{"compound": "bare Ru(0001) vs. a-HfO2 (6.7 OH/nm²)", "system": "initial uptake of HfI4 after the inhibitor (dimethylamino)trimethylsilane (100 Pa; a layer with a one-molecule gap in each cell wherever it stays), precursor supplied at 10 Pa", "method": "transition-state theory on r2SCAN+rVV10 (no better than guessing on published processes)", "remark": "this method missed its lab check on sticking probabilities; first steps on ideal surfaces, not a film's selectivity; one patch of a glass that a learned potential made; this approach missed its lab check on selectivity; uptake on HfO2 is rough; uptake on Ru(0001) may be too high", "log10 of the uptake rate ratio of Ru(0001) to HfO2 at 150 °C": 0.7, "log10 of the uptake rate ratio of Ru(0001) to HfO2 at 250 °C": 1.6}